Calculated properties

With the Bethe-Salpeter equation (on r2SCAN's bands), we obtain for CaB2O4 [P2_1/c, no. 14] a lowest singlet exciton binding energy from the Bethe–Salpeter equation of 1.110 eV, an energy separation from S_1 to the first bright excitonic state of 17 meV, an energy of the first non-dark singlet exciton relative to the lowest singlet of 9 meV, a total oscillator strength of the lowest bright exciton of 0.34 per nm³, a first bright exciton's oscillator strength in its most strongly absorbed polarisation of 1.0 per nm³ and a singlet–triplet exchange splitting of the lowest exciton of 55.1 meV.
Calculations on LiPO3 [I-42d, no. 122] with the Bethe-Salpeter equation (on r2SCAN's bands) yield a lowest singlet exciton binding energy from the Bethe–Salpeter equation of 1.437 eV, an energy separation from S_1 to the first bright excitonic state of 0.000 meV, a total oscillator strength of the lowest bright exciton of 0.32 per nm³, a first bright exciton's oscillator strength in its most strongly absorbed polarisation of 0.5 per nm³ and a singlet–triplet exchange splitting of the lowest exciton of 353.0 meV.
Calculations on cubic CsCaCl3 with the Bethe-Salpeter equation (on r2SCAN's bands) yield a lowest singlet exciton binding energy from the Bethe–Salpeter equation of 1.395 eV, an energy separation from S_1 to the first bright excitonic state of 94 meV, a total oscillator strength of the lowest bright exciton of 10.08 per nm³ and a first bright exciton's oscillator strength in its most strongly absorbed polarisation of 10.1 per nm³.
With the Bethe-Salpeter equation (on r2SCAN's bands), we obtain for RbBF4 [P4/n, no. 85] (gap: HSE06) a lowest singlet exciton binding energy from the Bethe–Salpeter equation of 1.893 eV, an energy separation from S_1 to the first bright excitonic state of 529 meV, a total oscillator strength of the lowest bright exciton of 2.99 per nm³, a first bright exciton's oscillator strength in its most strongly absorbed polarisation of 9.0 per nm³ and a singlet–triplet exchange splitting of the lowest exciton of 185.5 meV.
With the Bethe-Salpeter equation (on r2SCAN's bands), we obtain for BaCd(SO4)2 [C2, no. 5] a lowest singlet exciton binding energy from the Bethe–Salpeter equation of 1.230 eV, an energy separation from S_1 to the first bright excitonic state of 439 meV, an energy of the first non-dark singlet exciton relative to the lowest singlet of 302 meV, a total oscillator strength of the lowest bright exciton of 0.15 per nm³, a first bright exciton's oscillator strength in its most strongly absorbed polarisation of 0.4 per nm³ and a singlet–triplet exchange splitting of the lowest exciton of 142.6 meV.
Calculations on α-LiAlO2 [R-3m] with the Bethe-Salpeter equation (on r2SCAN's bands) yield a lowest singlet exciton binding energy from the Bethe–Salpeter equation of 0.807 eV, an energy separation from S_1 to the first bright excitonic state of 0.000 meV and a singlet–triplet exchange splitting of the lowest exciton of 277.1 meV.
Calculations on GeSi2O6 [I-42d, no. 122] (gap: HSE06) with the Bethe-Salpeter equation (on r2SCAN's bands) yield a lowest singlet exciton binding energy from the Bethe–Salpeter equation of 1.531 eV and a singlet–triplet exchange splitting of the lowest exciton of 398.1 meV.
With the Bethe-Salpeter equation (on r2SCAN's bands), we obtain for NaLi3(SO4)2 [P2, no. 3] a lowest singlet exciton binding energy from the Bethe–Salpeter equation of 1.546 eV, an energy of the first non-dark singlet exciton relative to the lowest singlet of 168 meV and a singlet–triplet exchange splitting of the lowest exciton of 272.0 meV.